clean Cu(111) surface, reaction SiH3(NSi2H6) → SiH3* + NSi2H6* at a full inhibitor layer of aniline (bound by aniline → C6H6N* + ½ H2; 5.4 per nm²), less one molecule per cell,, surface cell area 1.48 nm² by rev-vdW-DF2//r2SCAN+rVV10 (remark: not checked against measurements; the inhibitors move aside, over an unknown barrier) → TS energy relative to separated reactants 0.90 eV, activation energy from the adsorbed state 1.23 eV, ΔE$_{TS}$, inhibited minus uninhibited surface, each at its best site 0.65 eV
bare TiN(100), reaction Mo(cht)(CO)3 → C10H7MoO3* + H* (by C-H scission, on the surface's metal atoms; Mo(cht)(CO)3 = tricarbonyl(cycloheptatriene)molybdenum) at a full inhibitor layer of pyridine (bound by pyridine → C5H4N* + ½ H2; 4.5 per nm²), 1.78 nm² cell by r2SCAN+rVV10 (remark: not checked against measurements; a higher saddle may lie on the way) → TS energy relative to separated reactants 2.51 eV, ΔE$_{TS}$, inhibited minus uninhibited surface, each at its best site 3.23 eV